Simulation summary

At the DFT-PBEsol level, AlBInP3 (space group Imm2) shows an a of 3.652 Å, a b lattice parameter of 3.681 Å, a cell length c of 16.61 Å, a ρ_calc of 3.653 g cm⁻³, an average nearest-neighbor distance of 2.236 Å and a minimum nearest-neighbour distance of 2.097 Å. According to DFT-HSE06, the (110) face of Al4Co3Cu (space group P2/m) (thickness t = 11.5 Å) (remark: doubtful: it includes the strain energy of another functional's geometry) has a surface energy γ of 1.98 J/m². According to vdW-DF3-opt1, a neutral Ba vacancy in Ba2ScPd4Sb3 (space group P-4m2) (30-atom cell, from the pure elements) (remark: doubtful: it includes the strain energy of another functional's geometry) has an energy of formation of 3.66 eV. At the DFT-r2SCAN level, neutral v_{C} (site 4 of 4) in C6HfTa5 (space group P4/mmm) (cell size N_atoms = 48) shows an average outward relaxation of the first-neighbor shell around the defect of 0.050 Å and a largest atomic shift in the host crystal of 0.050 Å. According to DD-r2SCANH, In3Ga5P8 (space group Cm) has a computed max. energy gap near EF of 1.794 eV and a computed gap between the highest occupied and lowest unoccupied levels of 1.794 eV. At the DFT-PBEsol level, NbMoIr4Al2 (space group P4/mmm) shows a DOS near EF (about ±0.4 eV) of 0.421 states/eV per atom. According to DFT-r2SCAN, a neutral N vacancy (next to 3 Mo and 3 W) in Ta2W2MoN5 (space group P-6m2) (40-atom cell) has an average outward relaxation of the first-neighbor shell around the defect of -0.039 Å and a largest atomic shift in the host crystal of 0.138 Å. At the r2SCAN+SOC level, Au2Pd5Zn2 (space group C2/m) shows an average volume per atom of 15.1 Å3/atom. According to PET-MAD-S 1.6 (machine-learned potential), Sb_{Bi} in BiCSc2Y (space group P2/m) (1 out of 6) has a substitution energy E_sub of -0.66 eV. According to HSE06+D3, a sheet of As2Se3 (arsenic selenide) (space group P-3m1) (3-layer stack) has an E_vac − E_VBM of 5.48 eV. According to HISS, A15 PtV3 has a DOS near EF (about ±0.4 eV) of 0.659 states/eV per atom. At the HISS level, the (001) face of CaCo4In6 (space group I-42m) (thickness t = 4.8 Å) shows a magnetization M of 0.72 μB/atom.